PBEsol run on V2W5 in C2/m, (001) surface, 13.7 Å film finished: DOS within ~0.2 eV of E_F = 0.662 states/eV per atom
BEEF-vdW run on Nb4VRu in P4/mmm finished: DOS within ~0.2 eV of E_F = 0.934 states/eV per atom
SCAN+rVV10 run on LaPt3Al2 in Cmcm, (110) face, 6.3 Å slab finished: DOS within ~0.2 eV of E_F = 0.572 states/eV per atom
PBEsol run on La5Se4S in I4/mmm, (100) face, 4.2 Å slab finished: DOS within ~0.2 eV of E_F = 1.489 states/eV per atom
PBEsol run on YNbSn in P4/nmm, (100) face, 8.3 Å slab (remark: doubtful) finished: DOS within ~0.2 eV of E_F = 0.856 states/eV per atom
PBEsol run on Ba4Ag2N, slab model of the (010) surface, ca. 12 Å thick, in the ordered crystal's own setting, outermost Ba sites occupied by Pb finished: DOS within ~0.2 eV of E_F = 0.720 states/eV per atom
GAM run on BaCoSi in P4/nmm, (100) face, 3.9 Å slab finished: DOS within ~0.2 eV of E_F = 0.546 states/eV per atom, spin polarisation in the vicinity of the Fermi level = 43.02 %, highest spin moment of any atom = 0.070 μB
HSE06 run on NaCl-type InAs, (110) face, 16.0 Å slab finished: DOS within ~0.2 eV of E_F = 0.454 states/eV per atom
PBEsol run on HfNb2WN4 in P-6m2, (11-20) face, 5.9 Å slab finished: DOS within ~0.2 eV of E_F = 0.570 states/eV per atom
HSE12s run on LaScSe2 in R-3m finished: DOS within ~0.2 eV of E_F = 0.448 states/eV per atom, ⟨v_F⟩ = 6.528 10⁵ m/s
HSE06 run on Mn3Ga2Al2 in C2/m, (100) surface, 4.0 Å film finished: DOS within ~0.2 eV of E_F = 0.547 states/eV per atom, spin polarisation in the vicinity of the Fermi level = -12.29 %, highest spin moment of any atom = 4.228 μB
optPBE-vdW run on Y6Al2C, slab model of the (111) surface, ca. 11 Å thick, in the ordered crystal's own setting, outermost Al sites occupied by Ga finished: DOS within ~0.2 eV of E_F = 0.730 states/eV per atom